{"compound": "Co2PtPdCuSi", "space_group": "No. 25", "system": "m/n superlattice, m = 3, n = 3", "method": "DFT (r2SCAN)", "net magnetic moment μ [μB per atom]": 0.46}
{"compound": "NaFeF3", "space_group": "No. 63", "method": "hybrid DFT (HSE06)", "net magnetic moment μ [μB per atom]": 0.80}
{"compound": "LuHfMnNi2", "space_group": "Pmmn", "system": "2 + 2 superlattice", "method": "DFT (r2SCAN)", "net magnetic moment μ [μB per atom]": 0.72}
{"compound": "TaFe2Ni2Zn", "space_group": "P-4m2", "system": "2 + 2 superlattice", "method": "HISS", "net magnetic moment μ [μB per atom]": 0.99}
{"compound": "BaSrCuO3", "space_group": "Pmmm", "system": "1 + 1 superlattice", "method": "DFT (r2SCAN)", "remark": "doubtful", "net magnetic moment μ [μB per atom]": 0.04}
{"compound": "MnCdSe2", "space_group": "No. 164", "system": "m/n superlattice, m = 3, n = 3", "method": "DFT (r2SCAN)", "remark": "not the ground state", "net magnetic moment μ [μB per atom]": 1.25}
{"compound": "SmOBr", "space_group": "No. 129", "method": "r2SCAN+D3(BJ)", "net magnetic moment μ [μB per atom]": 1.67}
{"compound": "MgIr2CoC", "space_group": "P4/mmm", "method": "DFT-LDA", "remark": "doubtful", "net magnetic moment μ [μB per atom]": 0.00}